First-principles data

Crystal & Symmetry & Case & expt. & Method & Remark & Result \\
\hline
tetragonal GeNi$_2$Si$_3$V$_2$ & P4mm & - & - & GGA-PBEsol & - & density of states within about 0.2 eV of the Fermi energy 0.678 states/eV per atom \\
tetragonal AgCu$_5$Nb$_2$Ti$_2$ & P4mm & - & - & WC & - & density of states within about 0.2 eV of the Fermi energy 0.760 states/eV per atom; degree of spin polarisation around E$_F$ -0.99 %; largest on-site spin moment 0.220 μB \\
trigonal GeMo$_2$ & P$\bar{3}$1m & - & - & LAK & - & density of states within about 0.2 eV of the Fermi energy 0.460 states/eV per atom \\
orthorhombic AsFSr & Cmcm & - & - & GGA-PBEsol & doubtful: the k-mesh, or the interpolation on it, may be too coarse & density of states within about 0.2 eV of the Fermi energy 0.133 states/eV per atom \\
cubic BTa & Fm$\bar{3}$m & at the lattice parameters of TaC & - & LDA & - & density of states within about 0.2 eV of the Fermi energy 0.175 states/eV per atom; average Fermi velocity 6.699 10⁵ m/s \\
trigonal CoIrLaO$_6$ & P312 & - & - & LDA+SOC & - & density of states within about 0.2 eV of the Fermi energy 0.714 states/eV per atom; largest on-site spin moment 0.360 μB; maximum absolute local orbital moment 0.076 μB \\
monoclinic AlGa$_3$N$_2$Sb$_2$ & Pm & - & - & LDA & - & density of states within about 0.2 eV of the Fermi energy 0.162 states/eV per atom \\
1T-phase Se$_2$W & - & - & - & r2SCAN-L & - & density of states within about 0.2 eV of the Fermi energy 0.434 states/eV per atom; average Fermi velocity 3.919 10⁵ m/s \\
rhombohedral MgPt$_4$Sn$_2$Sr & R$\bar{3}$m & - & - & GGA-PBEsol & - & density of states within about 0.2 eV of the Fermi energy 0.350 states/eV per atom \\
monoclinic IrRb$_4$S$_4$ & C2/m & - & - & vdW-DF-cx & not the ground state & density of states within about 0.2 eV of the Fermi energy 0.546 states/eV per atom; degree of spin polarisation around E$_F$ -60.00 %; largest on-site spin moment 1.128 μB \\
tetragonal Ir$_2$Mo$_5$Ti & P$\bar{4}$m2 & uniaxial strain ∥ [100]: +3% & - & GGA-PBEsol & - & density of states within about 0.2 eV of the Fermi energy 1.056 states/eV per atom; strain energy 17.10 meV atom⁻¹; uniaxial stress (+ tensile, − compressive) 12.02 GPa \\
tetragonal Ni$_2$PtTi & P4/mmm & - & - & LDA & - & density of states within about 0.2 eV of the Fermi energy 0.359 states/eV per atom; average Fermi velocity 2.266 10⁵ m/s \\
orthorhombic AlGaZn$_2$ & Pmma & - & - & LDA & - & density of states within about 0.2 eV of the Fermi energy 0.299 states/eV per atom \\
tetragonal InIrRhTi & I$\bar{4}$m2 & - & - & r²SCAN & - & density of states within about 0.2 eV of the Fermi energy 0.285 states/eV per atom; average Fermi velocity 6.565 10⁵ m/s \\
tetragonal Hf$_2$MnRh & P4/mmm & - & - & GGA-PBEsol & - & density of states within about 0.2 eV of the Fermi energy 0.297 states/eV per atom; G$_{VRH}$ 79.59 GPa; VRH Young's modulus 210.0 GPa; C11 331.3 GPa; C12 122.0 GPa; C13 124.2 GPa \\
monoclinic As$_3$Bi$_4$Se & Pm & - & - & LDA & - & density of states within about 0.2 eV of the Fermi energy 0.399 states/eV per atom \\
tetragonal IrMo$_8$ & I4/mmm & at the lattice parameters of V$_8$Ir & - & r²SCAN & - & density of states within about 0.2 eV of the Fermi energy 0.837 states/eV per atom \\
trigonal Cu$_4$NaS$_4$ & P$\bar{3}$m1 & - & - & AM05 & - & density of states within about 0.2 eV of the Fermi energy 0.282 states/eV per atom \\
hexagonal Bi$_2$FeNb$_6$ & P$\bar{6}$2m & - & - & LDA & - & density of states within about 0.2 eV of the Fermi energy 0.817 states/eV per atom \\
hexagonal Ru$_3$V & P6$_3$/mmc & under +3.6% shear between [0001] and [11$\bar{2}$0] & - & LDA & - & density of states within about 0.2 eV of the Fermi energy 1.347 states/eV per atom \\
orthorhombic GeIr$_2$Si$_3$Ti$_4$ & Amm2 & - & - & GGA-PBEsol & - & density of states within about 0.2 eV of the Fermi energy 0.540 states/eV per atom \\
hexagonal C$_2$InMgTa$_4$ & P$\bar{6}$m2 & at the lattice parameters of MgZr$_4$InC$_2$ & - & v2-sregTM & - & density of states within about 0.2 eV of the Fermi energy 0.464 states/eV per atom \\
GeTe3 & P4/mmm & - & - & SCAN+rVV10 & doubtful & density of states within about 0.2 eV of the Fermi energy 0.393 states/eV per atom; average Fermi velocity 11.11 10⁵ m/s \\
rhombohedral Ag$_2$CdGaLa$_4$ & R$\bar{3}$m & at the lattice parameters of La$_4$Ag$_2$InGa & - & r²SCAN & - & density of states within about 0.2 eV of the Fermi energy 1.118 states/eV per atom \\
tetragonal Ga$_2$IrNi$_3$Re$_2$ & P$\bar{4}$m2 & - & - & r²SCAN & - & density of states within about 0.2 eV of the Fermi energy 0.912 states/eV per atom \\
tetragonal Au$_2$InPd & I4/mmm & - & - & GGA-PBEsol & - & density of states within about 0.2 eV of the Fermi energy 0.356 states/eV per atom; average Fermi velocity 9.894 10⁵ m/s; G$_{VRH}$ 26.78 GPa; VRH Young's modulus 75.87 GPa; C11 184.1 GPa; C12 165.0 GPa \\
trigonal Ru$_4$Ta$_2$W$_3$ & P$\bar{3}$m1 & - & - & LDA (VWN) & - & density of states within about 0.2 eV of the Fermi energy 1.128 states/eV per atom \\
Ba6InBiSb & P-6 & - & - & HSE12s & - & density of states within about 0.2 eV of the Fermi energy 0.791 states/eV per atom \\
tetragonal Cu$_2$FePd & I$\bar{4}$m2 & - & - & GGA-PBEsol & - & density of states within about 0.2 eV of the Fermi energy 0.830 states/eV per atom; average Fermi velocity 2.865 10⁵ m/s; degree of spin polarisation around E$_F$ -65.08 %; largest on-site spin moment 2.907 μB; MAE (positive for easy axis) -0.014 meV atom⁻¹; uniaxial magnetocrystalline anisotropy constant K$_u$ (positive for easy axis) -0.176 MJ/m³ \\
hexagonal Pd$_2$SbY & P6$_3$/mmc & - & - & MS0 & - & density of states within about 0.2 eV of the Fermi energy 0.583 states/eV per atom \\
cubic LaMnO$_3$ & - & - & LaMnO3 (Pnma): ordered moment 3.7 μB (for Mn) & LAK & - & density of states within about 0.2 eV of the Fermi energy 0.102 states/eV per atom; degree of spin polarisation around E$_F$ 100 %; largest on-site spin moment 3.762 μB \\
Ni5LiP & P4/mmm & +4.5% uniaxial strain along [110] & - & r2SCAN+rVV10 & - & density of states within about 0.2 eV of the Fermi energy 0.841 states/eV per atom; degree of spin polarisation around E$_F$ -55.89 %; largest on-site spin moment 0.481 μB; strain energy 11.36 meV atom⁻¹; uniaxial stress (+ tensile, − compressive) 6.715 GPa \\